Calculated properties

an Al dangling bond (backed by three N) with added NH2 near the interface of Si3N4 on the polar faces of Al0.25Ga0.75N, 0.7 Å into the Al0.25Ga0.75N from interface 1, the metal face, (0001), of Al0.25Ga0.75N against Si3N4 by r2SCAN meta-GGA (remark: one site in one model; its depth differs with its charge; this method missed its lab check) -> N–H bond length in charge state 0 1.013 angstrom, harmonic N-H stretch frequency at charge 0 3437 1/cm, anharmonically corrected N-H stretching frequency, q = 0 3240 1/cm, harmonic N-D stretching-mode wavenumber in the 0 charge state 2511 1/cm, anharmonic N-deuterium stretching vibrational frequency in the 0 charge state 2406 1/cm